DFT results

WInO4 (space group C2/m) by DFT (r2SCAN) => highest Γ-point phonon frequency of the simulation cell 835.7 cm⁻¹